Calculated properties

crystal & space group & case & method & result \\
\hline
KSmO2 & R-3m & - & CHGNet 0.3.0 (machine-learned potential) & volume 17.5 Å³/atom \\
InCuSi2O6 & No. 146 & - & HSE06 hybrid DFT & calculated band gap 2.21 eV \\
Fe5PtPdNi & Amm2 & -0.5% biaxial strain in the (001) plane & PBEsol+DMFT & largest lasting moment of a d shell in the paramagnet 2.234 μB; largest instantaneous moment of a d shell 2.600 μB \\
ordered GaP0.25As0.25Sb0.5 & No. 38 & under an applied pressure of 1 GPa & r2SCAN meta-GGA & elastic Debye temperature 321.0 K \\
ordered Cd0.25Hg0.75S & No. 160 & +2.4% uniaxial deformation along [1-100] & PBE0 & calculated band gap 1.16 eV \\
V2TaTiC4 & No. 12 & - & PET-OMat-S (machine-learned potential) & formation energy -0.62 eV/atom \\
Ga7AlSe5S3 & P3m1 & - & PET-MAD-S 1.6+D3(BJ) (machine-learned potential) & volume 23.3 Å³/atom \\
Ag9Cu & C2/m & - & PET-OMat-S (machine-learned potential) & volume 17.3 Å³/atom \\